Relaxed structures from a DFT study of these cases:
- Si on Ga's site with added H near the interface of amorphous Al2O3 on β-Ga2O3(-201)
- Si on Ga's site near the interface of amorphous Al2O3 on β-Ga2O3(-201)

They can include metastable forms and reference structures, such as a clean host or a free molecule. Learned potentials proposed many of the starting structures, and made any amorphous part.

A periodic cell (Al48Ga59O162Si, net moment 1 μB), relaxed in r2SCAN:
270
Lattice="10.5862 0 0 0.3246 10.5813 0 0 0 25.3893" pbc="T T T"
Al 0.46 9.928 0.028
Ga 5.969 8.677 0.122
Ga 3.678 6.651 0.216
Ga 9.877 2.249 0.347
Ga 7.828 0.14 0.419
Ga 1.69 4.227 0.446
O 3.38 4.849 0.816
O 5.448 6.937 0.779
O 7.605 9.071 1.03
O 0.984 2.663 1.083
O 0.401 5.511 1.067
O 4.764 9.947 1.097
O 9.591 0.463 1.174
O 3.881 1.904 1.237
O 6.206 4.013 1.158
O 8.39 6.13 1.159
O 6.652 1.429 1.258
O 2.61 7.687 1.278
O 10.489 8.488 1.305
O 1.848 10.423 1.311
O 8.812 3.381 1.405
Ga 6.457 5.879 2.019
Ga 4.341 3.755 2.087
Ga 2.078 1.594 2.231
Ga 1.042 7.179 2.243
Ga 8.691 8.019 2.184
Ga 3.215 9.268 2.165
Ga 5.07 0.785 2.418
Ga 7.272 2.892 2.483
Ga 9.383 4.94 2.478
Ga 10.844 10.106 2.63
O 4.942 5.302 3.127
O 2.764 3.204 3.162
O 7.122 7.354 3.154
O 3.318 0.375 3.297
O 5.506 2.516 3.336
O 9.899 6.71 3.258
O 7.67 4.632 3.36
O 2.074 6.026 3.432
O 4.287 8.182 3.421
O 1.493 8.825 3.407
O 0.631 1.07 3.489
O 9.26 9.44 3.454
O 6.455 10.249 3.513
O 8.328 1.759 3.599
O 10.523 3.925 3.573
Ga 3.789 6.487 3.961
Ga 5.989 8.526 4.02
Ga 1.663 4.351 4.075
Ga 7.795 0.094 4.16
Ga 10.012 2.258 4.154
Ga 9.761 6.88 5.13
Ga 3.196 0.514 5.154
Ga 5.379 2.642 5.196
Ga 7.564 4.769 5.21
Ga 1.387 8.948 5.247
O 4.892 0.955 5.736
O 9.268 5.21 5.745
O 7.074 3.082 5.76
O 0.853 7.277 5.76
O 3.068 9.429 5.771
O 1.498 4.483 5.946
O 3.673 6.598 5.876
O 5.865 8.705 5.91
O 7.689 0.256 6.002
O 2.068 1.701 5.984
O 9.875 2.387 6.004
O 4.227 3.833 5.962
O 6.416 5.96 5.965
O 8.621 8.051 5.965
O 10.8 10.161 5.987
Ga 4.111 8.34 6.941
Ga 0.506 1.124 6.99
Ga 8.108 2.026 7.013
Ga 2.683 3.243 6.984
Ga 10.296 4.14 6.992
Ga 4.859 5.375 6.956
Ga 1.912 6.222 6.956
Ga 7.062 7.487 6.967
Ga 9.244 9.587 6.99
Ga 6.258 10.477 6.981
O 9.32 0.775 8.006
O 6.552 1.436 8.023
O 0.924 2.892 8
O 8.741 3.567 8.031
O 3.107 5.023 8.013
O 0.372 5.651 8.041
O 5.279 7.126 8.003
O 2.554 7.753 7.987
O 7.47 9.226 7.995
O 4.724 9.869 8.02
O 3.711 2.193 8.25
O 5.893 4.321 8.235
O 1.53 0.052 8.259
O 8.082 6.437 8.251
O 10.284 8.536 8.258
Ga 3.239 0.497 8.763
Ga 5.407 2.641 8.797
Ga 7.583 4.76 8.81
Ga 9.787 6.85 8.788
Ga 1.411 8.932 8.786
Ga 0.789 3.051 9.845
Ga 7.347 9.367 9.845
Ga 9.188 0.922 9.851
Ga 2.984 5.189 9.873
Ga 5.138 7.255 9.861
O 0.306 1.359 10.415
O 2.469 3.516 10.447
O 9.044 9.811 10.421
O 4.678 5.584 10.459
O 6.821 7.711 10.464
O 3.103 0.596 10.649
O 8.032 2.121 10.636
O 10.222 4.257 10.63
O 6.171 10.568 10.607
O 5.281 2.773 10.674
O 7.475 4.911 10.692
O 9.704 7.008 10.678
O 1.362 8.981 10.696
O 1.932 6.463 10.801
O 3.883 8.341 10.757
Ga 1.349 0.294 11.623
Ga 6.477 1.53 11.642
Ga 4.646 9.99 11.626
Ga 3.532 2.434 11.674
Ga 8.664 3.663 11.653
Ga 5.702 4.531 11.72
Ga 0.253 5.765 11.68
Ga 7.872 6.638 11.721
Si 2.435 7.9 11.715
Ga 10.077 8.742 11.654
O 10.707 10.289 12.607
O 4.713 1.168 12.715
O 1.995 1.794 12.656
O 6.929 3.308 12.743
O 4.118 3.988 12.685
O 6.295 6.085 12.725
O 8.552 8.169 12.686
O 2.809 9.46 12.666
O 7.515 0.447 12.828
O 9.715 2.589 12.827
O 1.285 4.692 12.848
O 9.128 5.446 12.777
O 0.843 7.599 12.764
O 5.675 8.929 12.829
O 3.382 6.934 12.89
Ga 9.214 0.907 13.337
Ga 0.824 3.004 13.388
Ga 2.946 5.189 13.44
Ga 7.371 9.352 13.414
Ga 5.124 7.297 13.453
Al 2.779 9.72 14.447
Al 4.659 1.218 14.52
Al 6.885 3.391 14.54
Al 9.134 5.515 14.598
Al 0.588 7.662 14.606
O 4.433 10.156 14.919
O 6.29 1.766 14.988
O 1.29 0.257 15.125
O 8.546 3.891 15.068
O 0.191 5.997 15.092
O 9.081 0.988 15.173
O 0.741 2.936 15.216
O 5.662 4.541 15.206
O 2.884 5.089 15.249
O 2.177 8.234 15.191
O 3.518 2.323 15.347
O 8.002 6.694 15.311
O 5.307 7.383 15.298
O 7.256 9.495 15.251
O 9.989 8.764 15.382
Al 6.42 6.086 15.916
Al 1.851 1.724 16.002
Al 7.299 0.686 16.107
Al 4.06 3.914 16.085
Al 9.637 2.749 16.205
Al 5.55 9.063 16.163
Al 10.491 10.366 16.169
Al 1.357 5.17 16.44
Al 8.452 8.301 16.418
O 5.629 0.142 17.04
O 7.965 2.271 17.045
Al 2.336 8.319 17.003
O 0.103 1.39 17.11
O 10.475 4.192 17.177
O 8.716 10.21 17.225
O 1.487 6.788 17.344
O 6.734 8.084 17.328
O 3.946 9.063 17.259
O 2.651 4.186 17.408
O 6.92 5.256 17.386
O 1.031 9.479 17.444
O 2.597 1.048 17.539
O 5.088 3.514 17.654
O 9.299 7.195 17.695
Al 4.087 0.155 17.915
Al 6.965 3.405 18.081
Al 1.066 0.447 18.286
Al 8.201 5.942 18.358
Al 3.805 4.114 18.713
Al 0.311 7.414 18.691
Al 7.791 0.533 18.819
Al 10.213 4.104 18.913
O 8.458 4.251 18.972
Al 6.619 8.267 19.108
O 6.62 1.909 19.155
O 4.166 5.56 19.65
O 10.695 5.744 19.555
O 2.104 7.913 19.599
O 4.365 0.442 19.662
O 7.476 6.804 19.716
O 4.917 8.338 19.705
O 7.542 9.628 19.697
O 0.464 2.87 19.846
O 9.146 0.687 19.879
O 10.295 8.583 19.917
O 1.166 0.173 19.951
O 3.48 2.935 19.988
Al 3.602 7.174 20.11
Al 5.212 2.064 20.275
Al 1.936 3.064 20.818
Al 1.227 9.103 20.845
Al 4.41 9.711 20.793
Al 10.524 1.272 20.904
Al 9.051 9.601 20.869
O 5.809 3.715 20.96
Al 5.023 5.293 21.334
Al 0.32 5.814 21.306
Al 7.981 6.492 21.393
O 1.66 4.653 21.667
O 9.234 5.232 21.831
O 4.082 6.856 21.792
O 2.911 9.421 21.762
O 8.64 8.028 21.923
O 10.596 10.235 21.914
O 5.393 1.469 21.97
O 1.568 1.819 21.952
O 0.904 7.321 21.991
O 6.401 6.233 22.07
O 5.545 9.31 22.075
O 9.492 2.205 22.231
O 8.14 10.551 22.307
Al 6.157 0.063 22.744
Al 5.604 3.128 22.763
O 4.283 4.399 22.757
Al 5.479 7.637 22.825
Al 8.887 3.73 22.896
Al 9.256 0.642 23.216
Al 2.644 4.75 23.172
O 7.188 3.696 23.487
Al 3.1 9.403 23.557
Al 1.735 1.712 23.679
Al 0.978 7.364 23.728
Al 8.624 8.279 23.677
O 6.914 7.954 23.988
O 3.054 0.524 24.097
O 2.058 3.398 24.151
O 2.192 6.127 24.207
O 9.865 7.03 24.233
O 4.265 8.152 24.18
O 1.521 8.946 24.255
O 0.234 1.018 24.354
O 5.269 2.41 24.406
O 9.752 4.14 24.403
O 9.409 9.719 24.396
O 6.197 10.49 24.497
O 8.258 1.663 24.671
Al 4.488 0.962 25.147
Al 6.818 2.873 25.15
Al 9.584 5.648 25.297

A periodic cell (Al48Ga59O162Si, charge +1), relaxed in r2SCAN:
270
Lattice="10.5862 0 0 0.3246 10.5813 0 0 0 25.3893" pbc="T T T"
Al 0.462 9.93 0.027
Ga 5.973 8.674 0.123
Ga 3.68 6.652 0.214
Ga 9.88 2.252 0.349
Ga 7.83 0.137 0.421
Ga 1.691 4.23 0.44
O 3.377 4.851 0.833
O 5.448 6.937 0.794
O 7.603 9.072 1.046
O 0.985 2.67 1.096
O 0.398 5.511 1.081
O 4.765 9.943 1.111
O 9.594 0.462 1.183
O 3.882 1.904 1.245
O 6.209 4.011 1.168
O 8.39 6.13 1.172
O 6.653 1.423 1.275
O 2.615 7.681 1.294
O 10.489 8.484 1.318
O 1.851 10.422 1.321
O 8.822 3.377 1.427
Ga 6.46 5.877 2.023
Ga 4.343 3.753 2.09
Ga 2.08 1.594 2.233
Ga 1.042 7.175 2.245
Ga 8.693 8.017 2.188
Ga 3.218 9.267 2.166
Ga 5.076 0.782 2.418
Ga 7.275 2.889 2.486
Ga 9.389 4.937 2.482
Ga 10.846 10.104 2.631
O 4.946 5.298 3.141
O 2.772 3.198 3.182
O 7.126 7.351 3.171
O 3.322 0.376 3.306
O 5.508 2.516 3.346
O 9.9 6.707 3.27
O 7.673 4.63 3.37
O 2.073 6.027 3.448
O 4.286 8.184 3.438
O 1.493 8.823 3.416
O 0.635 1.067 3.501
O 9.265 9.436 3.469
O 6.453 10.251 3.531
O 8.326 1.761 3.616
O 10.523 3.928 3.593
Ga 3.79 6.486 3.958
Ga 5.991 8.527 4.019
Ga 1.666 4.349 4.076
Ga 7.799 0.093 4.16
Ga 10.014 2.256 4.152
Ga 9.765 6.878 5.133
Ga 3.199 0.512 5.155
Ga 5.382 2.64 5.199
Ga 7.568 4.766 5.214
Ga 1.39 8.947 5.249
O 4.891 0.956 5.747
O 7.074 3.084 5.771
O 9.269 5.212 5.757
O 0.854 7.278 5.77
O 3.069 9.431 5.78
O 3.678 6.594 5.88
O 5.869 8.701 5.915
O 7.692 0.253 6.007
O 2.074 1.698 5.993
O 9.88 2.386 6.007
O 4.233 3.829 5.974
O 1.504 4.481 5.952
O 6.422 5.956 5.977
O 8.626 8.046 5.975
O 10.805 10.157 5.998
Ga 4.115 8.338 6.939
Ga 0.509 1.124 6.992
Ga 8.112 2.024 7.011
Ga 2.686 3.241 6.988
Ga 10.3 4.137 6.991
Ga 4.863 5.374 6.96
Ga 1.917 6.22 6.954
Ga 7.065 7.486 6.971
Ga 9.246 9.586 6.992
Ga 6.262 10.475 6.98
O 9.323 0.775 8.008
O 6.556 1.434 8.023
O 0.927 2.892 8.003
O 8.745 3.566 8.031
O 3.111 5.024 8.016
O 0.376 5.65 8.041
O 5.28 7.125 8.006
O 2.557 7.752 7.985
O 7.472 9.224 7.998
O 4.728 9.867 8.019
O 5.898 4.318 8.236
O 1.536 0.05 8.258
O 3.716 2.19 8.251
O 8.088 6.434 8.252
O 10.29 8.533 8.256
Ga 3.243 0.495 8.759
Ga 5.412 2.639 8.794
Ga 7.587 4.758 8.807
Ga 9.791 6.848 8.784
Ga 1.415 8.931 8.781
Ga 0.792 3.049 9.848
Ga 7.351 9.367 9.847
Ga 9.193 0.921 9.854
Ga 2.991 5.185 9.875
Ga 5.144 7.253 9.863
O 0.312 1.355 10.404
O 2.475 3.512 10.435
O 4.685 5.581 10.448
O 9.05 9.808 10.409
O 6.827 7.708 10.451
O 3.108 0.592 10.64
O 8.035 2.121 10.626
O 10.226 4.258 10.621
O 6.173 10.568 10.598
O 5.286 2.77 10.667
O 7.481 4.909 10.683
O 9.711 7.006 10.668
O 3.889 8.341 10.743
O 1.368 8.978 10.684
O 1.937 6.461 10.785
Ga 1.355 0.292 11.618
Ga 6.482 1.53 11.643
Ga 10.082 8.74 11.649
Ga 4.65 9.991 11.627
Ga 3.537 2.434 11.67
Ga 8.669 3.662 11.653
Ga 5.707 4.529 11.717
Ga 0.256 5.766 11.68
Ga 7.875 6.636 11.717
Si 2.442 7.897 11.706
O 1.996 1.797 12.637
O 10.71 10.289 12.589
O 4.716 1.166 12.705
O 6.933 3.306 12.733
O 4.119 3.991 12.668
O 6.295 6.087 12.706
O 8.553 8.17 12.668
O 2.814 9.459 12.654
O 7.526 0.439 12.811
O 9.725 2.581 12.81
O 1.294 4.687 12.831
O 9.131 5.444 12.764
O 0.846 7.595 12.751
O 5.685 8.922 12.812
O 3.389 6.93 12.875
Ga 9.221 0.904 13.337
Ga 0.827 3.003 13.387
Ga 2.949 5.188 13.439
Ga 7.376 9.351 13.415
Ga 5.128 7.298 13.451
Al 2.783 9.717 14.444
Al 4.663 1.213 14.519
Al 6.891 3.388 14.54
Al 9.138 5.514 14.595
Al 0.592 7.66 14.606
O 4.44 10.148 14.901
O 6.296 1.76 14.971
O 8.556 3.887 15.05
O 1.295 0.259 15.109
O 0.197 5.992 15.078
O 9.085 0.983 15.166
O 0.745 2.935 15.208
O 5.668 4.541 15.195
O 2.89 5.087 15.241
O 2.182 8.231 15.183
O 7.259 9.493 15.245
O 3.522 2.322 15.336
O 8.004 6.693 15.298
O 5.311 7.381 15.288
O 9.991 8.763 15.373
Al 6.426 6.086 15.914
Al 1.854 1.722 15.999
Al 7.299 0.688 16.109
Al 4.066 3.91 16.083
Al 9.64 2.751 16.203
Al 5.551 9.061 16.161
Al 10.492 10.364 16.168
Al 1.361 5.168 16.44
Al 8.456 8.299 16.419
O 5.627 0.144 17.027
O 7.963 2.278 17.025
Al 2.338 8.318 17.001
O 0.107 1.39 17.102
O 10.479 4.191 17.172
O 8.716 10.21 17.222
O 1.486 6.787 17.336
O 6.734 8.08 17.322
O 3.95 9.063 17.25
O 2.656 4.184 17.401
O 6.929 5.253 17.378
O 1.035 9.482 17.436
O 2.601 1.046 17.534
O 5.093 3.514 17.646
O 9.302 7.191 17.69
Al 4.09 0.154 17.915
Al 6.97 3.401 18.077
Al 1.069 0.447 18.284
Al 8.207 5.935 18.357
Al 3.809 4.11 18.711
Al 0.313 7.407 18.692
Al 7.79 0.522 18.827
Al 10.216 4.097 18.911
O 8.461 4.243 18.967
O 6.623 1.902 19.147
Al 6.619 8.257 19.107
O 10.695 5.738 19.553
O 2.105 7.908 19.594
O 4.37 0.437 19.661
O 4.168 5.555 19.65
O 7.479 6.795 19.715
O 4.918 8.332 19.706
O 7.542 9.618 19.699
O 0.467 2.862 19.844
O 1.166 0.169 19.949
O 9.145 0.68 19.885
O 10.297 8.577 19.917
O 3.484 2.93 19.984
Al 3.603 7.168 20.111
Al 5.217 2.058 20.275
Al 1.94 3.057 20.814
Al 1.23 9.1 20.842
Al 4.412 9.706 20.794
Al 10.526 1.267 20.905
Al 9.054 9.591 20.87
O 5.813 3.709 20.961
Al 5.025 5.287 21.333
Al 0.323 5.807 21.305
Al 7.983 6.484 21.393
O 1.661 4.646 21.666
O 9.238 5.226 21.836
O 4.082 6.85 21.796
O 2.911 9.415 21.763
O 8.643 8.021 21.924
O 10.599 10.23 21.918
O 5.397 1.464 21.973
O 1.57 1.815 21.952
O 0.908 7.313 21.993
O 6.403 6.229 22.071
O 5.54 9.306 22.085
O 9.494 2.201 22.238
O 8.141 10.539 22.318
Al 6.157 0.058 22.75
Al 5.606 3.124 22.762
O 4.286 4.395 22.76
Al 5.48 7.63 22.826
Al 8.89 3.727 22.901
Al 9.258 0.636 23.216
Al 2.646 4.746 23.169
O 7.19 3.693 23.492
Al 3.101 9.397 23.556
Al 1.736 1.708 23.677
Al 0.978 7.359 23.729
Al 8.624 8.279 23.675
O 6.916 7.95 23.995
O 3.053 0.518 24.103
O 2.06 3.394 24.154
O 2.189 6.118 24.218
O 9.866 7.03 24.241
O 4.264 8.142 24.191
O 1.524 8.94 24.264
O 0.236 1.018 24.362
O 5.268 2.409 24.412
O 9.75 4.135 24.418
O 9.409 9.718 24.407
O 6.197 10.488 24.507
O 8.257 1.665 24.686
Al 4.486 0.963 25.146
Al 6.817 2.873 25.147
Al 9.583 5.65 25.302

A periodic cell (Al48Ga59O162Si, charge +1), relaxed in HSE06:
270
Lattice="10.5862 0 0 0.3246 10.5813 0 0 0 25.3893" pbc="T T T"
Al 0.459 9.937 0.024
Ga 5.967 8.685 0.112
Ga 3.669 6.659 0.213
Ga 7.831 0.146 0.423
Ga 9.871 2.256 0.352
Ga 1.681 4.237 0.433
O 3.366 4.857 0.824
O 5.44 6.946 0.776
O 7.6 9.08 1.032
O 0.982 2.673 1.083
O 0.393 5.517 1.075
O 4.76 9.951 1.11
O 9.592 0.467 1.176
O 3.879 1.908 1.244
O 6.205 4.014 1.164
O 8.389 6.135 1.174
O 6.648 1.431 1.27
O 2.612 7.686 1.3
O 10.484 8.492 1.322
O 1.843 10.425 1.324
O 8.819 3.382 1.431
Ga 6.448 5.89 2.011
Ga 4.333 3.762 2.082
Ga 2.07 1.602 2.231
Ga 1.035 7.186 2.247
Ga 8.685 8.028 2.184
Ga 3.214 9.276 2.16
Ga 5.067 0.792 2.413
Ga 7.266 2.9 2.48
Ga 9.377 4.945 2.48
Ga 10.84 10.108 2.627
O 4.934 5.312 3.122
O 2.759 3.211 3.168
O 7.112 7.364 3.153
O 3.313 0.386 3.305
O 5.501 2.523 3.344
O 9.892 6.714 3.271
O 7.666 4.637 3.372
O 2.067 6.034 3.449
O 4.28 8.19 3.437
O 1.48 8.831 3.419
O 0.619 1.079 3.489
O 9.25 9.453 3.456
O 6.445 10.26 3.527
O 8.316 1.77 3.617
O 10.515 3.935 3.591
Ga 3.782 6.494 3.954
Ga 5.983 8.537 4.013
Ga 1.656 4.357 4.071
Ga 7.789 0.104 4.158
Ga 10.003 2.266 4.15
Ga 9.767 6.875 5.136
Ga 3.199 0.509 5.156
Ga 5.382 2.639 5.198
Ga 7.568 4.764 5.215
Ga 1.389 8.946 5.252
O 4.891 0.956 5.741
O 7.072 3.083 5.769
O 9.267 5.21 5.753
O 0.855 7.277 5.766
O 3.068 9.428 5.774
O 1.507 4.478 5.949
O 3.681 6.59 5.877
O 5.87 8.697 5.911
O 7.691 0.25 6.006
O 2.078 1.689 6.004
O 9.88 2.384 6.007
O 4.238 3.821 5.987
O 6.427 5.948 5.992
O 8.632 8.04 5.986
O 10.808 10.151 6.01
Ga 4.113 8.338 6.938
Ga 0.507 1.122 6.994
Ga 8.109 2.025 7.013
Ga 2.684 3.239 6.988
Ga 10.297 4.137 6.991
Ga 4.861 5.374 6.963
Ga 1.915 6.219 6.954
Ga 7.065 7.487 6.971
Ga 9.245 9.585 6.994
Ga 6.26 10.477 6.979
O 9.317 0.778 8.011
O 6.547 1.441 8.015
O 0.923 2.895 8.004
O 8.736 3.572 8.023
O 3.105 5.029 8.021
O 0.367 5.654 8.03
O 5.274 7.13 8.01
O 2.55 7.757 7.974
O 7.467 9.227 8
O 4.721 9.874 8.007
O 5.895 4.318 8.245
O 1.534 0.048 8.264
O 3.712 2.19 8.258
O 8.086 6.436 8.259
O 10.289 8.533 8.263
Ga 3.239 0.495 8.761
Ga 5.407 2.64 8.796
Ga 7.583 4.761 8.809
Ga 9.789 6.85 8.785
Ga 1.414 8.93 8.783
Ga 9.195 0.914 9.857
Ga 0.795 3.043 9.851
Ga 2.993 5.181 9.881
Ga 5.144 7.247 9.868
Ga 7.352 9.361 9.85
O 0.313 1.351 10.402
O 2.475 3.51 10.436
O 4.687 5.575 10.447
O 9.05 9.803 10.409
O 6.826 7.705 10.452
O 3.11 0.581 10.643
O 8.039 2.11 10.638
O 10.232 4.248 10.633
O 6.177 10.557 10.611
O 5.288 2.761 10.67
O 7.486 4.903 10.687
O 9.719 7.001 10.67
O 1.375 8.968 10.687
O 1.943 6.454 10.801
O 3.892 8.33 10.758
Ga 1.356 0.289 11.62
Ga 6.481 1.523 11.647
Ga 4.65 9.986 11.632
Ga 3.538 2.433 11.676
Ga 8.669 3.655 11.655
Ga 5.707 4.526 11.724
Ga 0.256 5.76 11.684
Ga 7.874 6.632 11.722
Si 2.439 7.895 11.716
Ga 10.083 8.735 11.652
O 1.991 1.799 12.629
O 10.705 10.291 12.579
O 4.713 1.165 12.712
O 6.932 3.306 12.738
O 4.113 3.996 12.662
O 6.289 6.089 12.701
O 8.546 8.172 12.662
O 2.811 9.454 12.659
O 7.525 0.436 12.818
O 9.723 2.576 12.814
O 1.291 4.683 12.839
O 9.132 5.448 12.769
O 0.848 7.599 12.757
O 5.684 8.921 12.821
O 3.387 6.928 12.887
Ga 9.22 0.9 13.339
Ga 0.824 2.999 13.387
Ga 2.944 5.186 13.441
Ga 7.374 9.35 13.418
Ga 5.127 7.298 13.453
Al 2.783 9.712 14.447
Al 4.663 1.21 14.526
Al 6.894 3.385 14.545
Al 9.142 5.514 14.598
Al 0.591 7.662 14.613
O 4.437 10.146 14.904
O 6.296 1.758 14.974
O 1.295 0.251 15.11
O 8.559 3.889 15.051
O 0.198 5.995 15.082
O 9.085 0.977 15.166
O 0.742 2.917 15.205
O 5.671 4.536 15.201
O 2.886 5.075 15.242
O 2.179 8.232 15.191
O 7.262 9.49 15.248
O 3.523 2.317 15.347
O 8.009 6.69 15.303
O 5.322 7.379 15.288
O 9.989 8.763 15.381
Al 6.432 6.082 15.912
Al 1.851 1.71 15.997
Al 7.3 0.688 16.111
Al 4.063 3.909 16.093
Al 9.645 2.749 16.202
Al 5.556 9.059 16.164
Al 10.489 10.364 16.171
Al 1.37 5.174 16.447
Al 8.453 8.3 16.423
O 5.623 0.141 17.024
O 7.964 2.283 17.018
Al 2.333 8.324 17.007
O 0.106 1.386 17.1
O 10.494 4.186 17.17
O 3.948 9.061 17.249
O 8.712 10.217 17.226
O 1.482 6.794 17.341
O 6.738 8.085 17.326
O 2.672 4.205 17.408
O 6.926 5.259 17.379
O 1.031 9.485 17.438
O 2.596 1.039 17.532
O 5.095 3.524 17.654
O 9.297 7.197 17.696
Al 4.087 0.15 17.91
Al 6.972 3.406 18.069
Al 1.067 0.447 18.282
Al 8.2 5.944 18.356
Al 3.817 4.122 18.721
Al 0.309 7.409 18.695
Al 7.786 0.523 18.83
Al 10.214 4.105 18.906
O 8.462 4.252 18.952
O 6.624 1.91 19.143
Al 6.62 8.262 19.109
O 10.687 5.744 19.554
O 2.109 7.917 19.594
O 4.367 0.443 19.655
O 4.167 5.565 19.661
O 7.475 6.799 19.716
O 4.919 8.341 19.705
O 7.543 9.62 19.7
O 0.457 2.872 19.845
O 1.157 0.18 19.947
O 9.135 0.681 19.892
O 10.302 8.583 19.916
O 3.477 2.938 19.984
Al 3.604 7.179 20.117
Al 5.216 2.066 20.271
Al 1.931 3.064 20.811
Al 1.23 9.11 20.833
Al 4.411 9.713 20.789
Al 10.517 1.273 20.907
Al 9.057 9.596 20.871
O 5.801 3.714 20.963
Al 5.02 5.295 21.339
Al 0.313 5.81 21.306
Al 7.978 6.488 21.394
O 1.654 4.651 21.662
O 9.229 5.227 21.835
O 4.085 6.86 21.797
O 2.909 9.422 21.755
O 1.557 1.825 21.949
O 8.645 8.022 21.917
O 10.595 10.235 21.915
O 5.404 1.469 21.966
O 0.903 7.31 21.993
O 6.399 6.237 22.071
O 5.533 9.318 22.081
O 9.484 2.203 22.243
O 8.14 10.53 22.329
Al 6.153 0.062 22.75
Al 5.598 3.128 22.758
O 4.278 4.4 22.758
Al 5.477 7.643 22.82
Al 8.879 3.728 22.906
Al 9.258 0.639 23.216
Al 2.637 4.754 23.163
O 7.18 3.688 23.491
Al 3.098 9.405 23.548
Al 1.725 1.717 23.673
Al 0.973 7.366 23.725
Al 8.621 8.297 23.663
O 6.912 7.969 23.982
O 3.042 0.528 24.097
O 2.045 3.406 24.145
O 2.188 6.127 24.212
O 9.86 7.042 24.238
O 4.261 8.154 24.183
O 1.523 8.945 24.26
O 0.23 1.024 24.361
O 5.26 2.411 24.406
O 9.732 4.148 24.419
O 9.412 9.725 24.406
O 6.182 10.494 24.502
O 8.253 1.67 24.689
Al 4.477 0.967 25.143
Al 6.807 2.87 25.144
Al 9.578 5.662 25.3
